crystal, symmetry, theory, result, experiment
ScBiTe3, P6_3mc, r²SCAN+rVV10, density 6.49 g/cm³; energy above competing phases 28 meV/atom; cohesive energy 3.68 eV/atom, -
CSb3, Pmma, r²SCAN+rVV10, density 5.52 g/cm³; energy above competing phases 305 meV/atom; cohesive energy 3.72 eV/atom; states at Fermi level 0.23 per eV per atom, -
In5MnV2, P4/mbm, r2SCAN meta-GGA, density 7.57 g/cm³; cohesive energy 3.07 eV/atom; states at Fermi level 0.495 per eV per atom, -
Ni5Sc3La2, Pmm2, r2SCAN meta-GGA, density 6.39 g/cm³; energy above competing phases 44 meV/atom; cohesive energy 4.67 eV/atom; states at Fermi level 0.67 per eV per atom, -
MnAg2BaO6, C2/m, r2SCAN meta-GGA, density 5.53 g/cm³; energy above competing phases 203 meV/atom; cohesive energy 3.99 eV/atom, -
marcasite-type cobalt diselenide, -, r²SCAN+rVV10, density 6.99 g/cm³; energy above competing phases -46 meV/atom; cohesive energy 3.83 eV/atom; states at Fermi level 0.29 per eV per atom, "density 7.23 g/cm³ (marcasite, from X-ray cell)"
CoCu2Se3, Cc, r²SCAN+rVV10, density 5.88 g/cm³; energy above competing phases 88 meV/atom; cohesive energy 3.76 eV/atom; states at Fermi level 0.69 per eV per atom, -
Hf3ScN5, P-1, r2SCAN meta-GGA, density 9.42 g/cm³; energy above competing phases 27 meV/atom; cohesive energy 7.15 eV/atom, -
MoNiCaO6, P-6c2, r²SCAN+U, density 4.43 g/cm³; energy above competing phases 177 meV/atom, -
SnTi2O6, Pbcn, r²SCAN+rVV10, density 5.37 g/cm³; energy above competing phases 12 meV/atom; cohesive energy 6.27 eV/atom, -
PtSiO4, Imma, r2SCAN meta-GGA, density 6.37 g/cm³; energy above competing phases 210 meV/atom; cohesive energy 5.23 eV/atom, -
PdHfSi, Pnma, r2SCAN meta-GGA, density 10.81 g/cm³; energy above competing phases -82 meV/atom; cohesive energy 6.02 eV/atom; states at Fermi level 0.06 per eV per atom, -
NbSc3N4, P6_3/mmc, r2SCAN meta-GGA, density 5.34 g/cm³; energy above competing phases -2 meV/atom; cohesive energy 6.74 eV/atom; states at Fermi level 0.05 per eV per atom, -
Ru3S5F2, Pc, r²SCAN+rVV10, density 5.69 g/cm³; energy above competing phases 25 meV/atom; cohesive energy 4.74 eV/atom, -
chromium(II) orthosilicate, Fddd, r2SCAN meta-GGA, density 4.27 g/cm³; energy above competing phases 113 meV/atom; cohesive energy 5.63 eV/atom, -
ScSn3Bi5, P3m1, r²SCAN+rVV10, density 8.01 g/cm³; energy above competing phases 35 meV/atom; cohesive energy 3.20 eV/atom; states at Fermi level 0.12 per eV per atom, -